crystal; theory; remark; thermochemical reaction threshold ΔE(0 K) [eV]
gas-phase ion-pair dissociation e⁻ + Al(SiH₃)Cl₂ → Al(SiH₃)Cl⁺ + Cl⁻ + e⁻; B2GP-PLYP-D3(BJ)//ωB97X-D3(BJ); not checked against measurements; 8.16